Computed values

formula  symmetry  system  experimental value  theory  remark  result
monoclinic TaNbO5  Pm, monoclinic  under biaxial strain of -1.5% in the (001) plane  -  PBEsol  doubtful  hole eff. mass (directional harmonic avg.) 2.155 m_e
MgZn2O3  Cmc21  +4.5% shear strain between [010] and [100]  -  LDA  -  nearest-neighbor distance averaged over all atoms 1.946 angstrom; shortest bond length from O to its first coordination sphere 1.943 angstrom; maximum first-shell bond length around oxygen 1.960 angstrom
orthorhombic manganese disulfide  Pnma, orthorhombic  -  MnS2 (hauerite, Pa-3): bulk modulus 76 GPa (powder, isothermal, static compression)  PET-OMat-S (machine-learned potential)  doubtful: it relaxed to a cell whose proportions differ from the given one's by over 8%  bulk modulus K 52 GPa
cubic RbGaO2  Fd-3m, cubic  under biaxial strain of -1% in the (001) plane  -  HSE06@PBE  -  calculated VBM–CBM gap 4.29 eV